Simulation summary

1. monoclinic CrBiRb5O3 (P2_1/m): DFT-r2SCAN enthalpy of formation -1.34 eV atom⁻¹
2. Ta2O5 (Pmmm): DFT-r2SCAN enthalpy of formation -2.75 eV atom⁻¹; vs expt.: Ta2O5 (phase not stated): formation enthalpy = -2100 kJ/mol (298 K)
3. tetragonal Mn2CsSb2 (I4/mmm): DFT-PBEsol enthalpy of formation -0.04 eV atom⁻¹
4. HgZnTe2 (Pmc21): DFT-PBE enthalpy of formation -0.31 eV atom⁻¹
5. FeCoSi2 (P21): DFT-r2SCAN enthalpy of formation -0.40 eV atom⁻¹
6. CaZn2N2 (P-3m1): r²SCANh enthalpy of formation -0.55 eV atom⁻¹
7. monoclinic Pd3KO5 (Cm): HSE06+D3 enthalpy of formation -0.43 eV atom⁻¹
8. Re3IrN (P63mc): DFT-r2SCAN enthalpy of formation -0.09 eV atom⁻¹
9. orthorhombic CrKI3 (Pnma): DFT-PBE enthalpy of formation -0.74 eV atom⁻¹
10. monoclinic Gd2Rb3O5 (P2/m): DFT-r2SCAN enthalpy of formation -2.44 eV atom⁻¹
11. tetragonal FeMnBa2O6 (P4/mmm): DFT-r2SCAN enthalpy of formation -2.33 eV atom⁻¹
12. tetragonal NbAgRb2S4 (I-4): r²SCAN+rVV10 enthalpy of formation -1.12 eV atom⁻¹
13. trigonal Ga5Dy7Sr18O36 (P-3): DFT-HSE06 enthalpy of formation -2.86 eV atom⁻¹
14. CoFeCrO4 (Imma): DFT-r2SCAN enthalpy of formation -1.84 eV atom⁻¹
15. cubic WTl2LiCl6 (Fm-3m): r²SCAN+rVV10 enthalpy of formation -1.31 eV atom⁻¹
16. rhombohedral bismuth ferrite: DFT-r2SCAN enthalpy of formation -1.48 eV atom⁻¹
17. monoclinic AlNiCoSi (P2_1): DFT-r2SCAN enthalpy of formation -0.55 eV atom⁻¹
18. Li2(H2PO4)2·H2O (P1): r²SCAN+D4 enthalpy of formation -1.79 eV atom⁻¹
19. Ru3As4Te2 (Pnnm): r²SCAN+rVV10 enthalpy of formation -0.42 eV atom⁻¹
20. monoclinic AuPdRbCl4 (P2_1/c): DFT-r2SCAN enthalpy of formation -1.03 eV atom⁻¹
21. zircon-type yttrium chromate(V): r²SCAN+U+rVV10 enthalpy of formation -2.77 eV atom⁻¹
22. monoclinic BiYLi2I6 (P2_1/m): r²SCAN+D4 enthalpy of formation -1.23 eV atom⁻¹
23. orthorhombic ZnNiMg (Imma): DFT-r2SCAN enthalpy of formation -0.26 eV atom⁻¹
24. tetragonal CrLa3N5 (I4/mcm): DFT-r2SCAN enthalpy of formation -1.40 eV atom⁻¹